Calculated properties

Formula & Symmetry & Method & Remark & Result \\
\hline
HfTa(AsO$_{4}$)$_{3}$ & R3c & r2SCAN & - & mean atoms-in-molecules (AIM) charge on Hf 2.85 e; mean atoms-in-molecules (AIM) charge on Ta 3.15 e; mean atoms-in-molecules (AIM) charge on As 2.97 e; mean atoms-in-molecules (AIM) charge on O -1.24 e \\
Cu$_{4}$Au$_{5}$ & I4/mmm & r2SCAN & metallic, and in good metals electrons carry most of the heat & B/G ratio 5.47; longitudinal elastic wave velocity (v$_{l}$) 3.57 km s⁻¹; speed of sound (transverse waves) 1.37 km s⁻¹; average speed of sound 1.55 km s⁻¹; θ$_{D}$ 187 K; κ$_{min}$ 0.58 W m⁻¹ K⁻¹ \\
C$_{2}$H$_{3}$N$_{3}$O$_{4}$SZn & P$\bar{1}$ & r²SCAN with spin–orbit coupling & - & spin splitting ΔE$_{VB}$ 0.00 meV; valence-band spin-splitting coefficient α 0.00 eV Å; magnitude of the conduction-band spin splitting 0.00 meV; conduction-band spin-splitting coefficient α 0.00 eV Å \\
RbKNa2I4 & P2/m & r²SCAN+rVV10 & - & E$_{hull}$ 16 meV atom⁻¹; cohesive energy 2.80 eV atom⁻¹; density 3.62 g/cm³; formation energy with SOC -1.557 eV atom⁻¹ \\